crystal, symmetry, system, functional, remark, result
Bi8Te3Se3, C2/m, -, GGA-PBE, -, average distance from Bi to its 3 nearest neighbors 3.039 angstrom
monoclinic InAlO3, "C2/m, No. 12", -, GGA-PBEsol, -, lowest optical phonon frequency at Γ (imaginary shown as negative) 77.28 cm-1
B20 RhSi, "P213, No. 198", "(001)-oriented surface, 4.7-Å-thick slab", GGA-PBEsol, -, calculated energy gap 0.0 eV
löllingite-type RuAs2, -, "iridium substitutional on ruthenium (Ir_Ru), substituted fraction x = 1/8", GGA-PBEsol, doubtful, cell spin magnetic moment 0.323 μB; max. atomic spin moment m_s 0.058 μB
NbMoS4, Cm, -, r2SCAN+rVV10, doubtful, D(E) averaged from about 0.4 eV below to about 0.4 eV above E_F 0.409 states/eV per atom
rhombohedral LaAgO2, "R-3m, No. 166", "(11-20)-oriented surface, 7.7-Å-thick slab", HSE06@PBE, -, CBM depth below vacuum 1.6 eV
HfZrTiN3, Imm2, "neutral Zr-on-Hf antisite, 30-atom cell, from the pure elements", GGA-PBEsol, -, formation energy E_f 0.0 eV
TaHfSe4, P-6m2, -, PBE+D3(BJ), -, a-axis length 3.525 angstrom; length of lattice vector c 12.67 angstrom